DFT results

Mo2WRu4Co [C2/m] was studied in GGA-PBEsol, where its near-Fermi-level density of states (DOS, window half-width ≈ 0.2 eV) equals 0.870 states/eV per atom.

Within revTPSS, rutile vanadium(IV) oxide (uniaxial [110] strain of -2.25%) is found to have a near-Fermi-level density of states (DOS, window half-width ≈ 0.2 eV) of 0.480 states/eV per atom, a spin polarization near the Fermi level of 99.88 % and a largest single-site spin moment (m_max) of 1.062 μB.

VCr2CoRh4 [I4/mmm] was studied in r2SCAN meta-GGA (remark: doubtful), where its near-Fermi-level density of states (DOS, window half-width ≈ 0.2 eV) equals 1.049 states/eV per atom, its spin polarization near the Fermi level equals 3.43 % and its largest single-site spin moment (m_max) equals 2.663 μB.

Pd3Co2AgIn2 [R3m] was studied in optPBE-vdW, where its near-Fermi-level density of states (DOS, window half-width ≈ 0.2 eV) equals 1.222 states/eV per atom, its spin polarization near the Fermi level equals -70.32 % and its largest single-site spin moment (m_max) equals 1.677 μB.

Within GGA-PBEsol, titanium monosilicide (TiSi) [P4/mmm] is found to have a near-Fermi-level density of states (DOS, window half-width ≈ 0.2 eV) of 0.545 states/eV per atom.

Within r2SCAN meta-GGA, La5RuSe4 [I4/m] is found to have a near-Fermi-level density of states (DOS, window half-width ≈ 0.2 eV) of 0.810 states/eV per atom.

Mg5Pd4Pt [P4/mmm] (+2.25% shear strain between [100] and [001]) was studied in r2SCAN meta-GGA (remark: doubtful), where its near-Fermi-level density of states (DOS, window half-width ≈ 0.2 eV) equals 0.252 states/eV per atom.

Within MS2, a sheet of GeSeTe is found to have a near-Fermi-level density of states (DOS, window half-width ≈ 0.2 eV) of 0.479 states/eV per atom.